MgZrCo2Ni2 in Imm2, 1 + 1 superlattice by PET-OMat-S (machine-learned potential) => formation energy per atom -0.31 eV atom⁻¹
monoclinic KNaIn2As2 in P2_1/m, monoclinic, 2 + 2 superlattice by DFT (r2SCAN) => formation energy per atom -0.54 eV atom⁻¹
monoclinic ZnGePSb in Cc, monoclinic by hybrid DFT (HSE06) => formation energy per atom -0.13 eV atom⁻¹
NiAs-type IrSn in P6_3/mmc, hexagonal by revTPSS => formation energy per atom -0.22 eV atom⁻¹
orthorhombic ordered Sn0.5Si0.5O2 in Cmmm, orthorhombic by RPA@r²SCAN => formation energy per atom -2.30 eV atom⁻¹
orthorhombic HfZrNi2Si2Ge2 in Pmm2, orthorhombic, 1 + 1 superlattice by MACE-MPA-0 (machine-learned potential) => formation energy per atom -0.60 eV atom⁻¹
WIr2Pt2 in P4/n, 2 + 2 superlattice by r²SCAN-L (remark: doubtful: it includes the strain energy of another functional's geometry) => formation energy per atom -0.18 eV atom⁻¹
monoclinic Ag4Pb2Se3S3 in Cm, monoclinic, 1 + 1 superlattice by DFT (r2SCAN) => formation energy per atom -0.17 eV atom⁻¹
tetragonal Mg2YSi2 in I4/mmm, tetragonal by WC (remark: doubtful: it includes the strain energy of another functional's geometry) => formation energy per atom -0.40 eV atom⁻¹
tetragonal CdNiSn2N4 in I-4, tetragonal, 1 + 1 superlattice by vdW-DF2 (remark: doubtful: it includes the strain energy of another functional's geometry) => formation energy per atom 0.31 eV atom⁻¹
Cu2CrSbTe4 in R-3m, 2 + 2 superlattice by DFT (r2SCAN) => formation energy per atom 0.00 eV atom⁻¹
hexagonal TiNbPd4Al2 in P-6m2, hexagonal, 1 + 1 superlattice by TPSS (remark: doubtful: it includes the strain energy of another functional's geometry) => formation energy per atom -0.54 eV atom⁻¹